DFT results

formula & system & method & remark & lower principal strain of the electrode to fit the film (positive if tensile) [%] & higher principal strain of the electrode to fit the film (positive if tensile) [%] \\
\hline
wurtzite ZnO(0001) film sandwiched between C-terminated TiC(111) electrodes under short-circuit conditions & 8 cation monolayers, single-domain state, abrupt contacts to rs-TiC strained onto the film & r2SCAN+rVV10 & not checked against measurements & 5.7 & 5.7 \\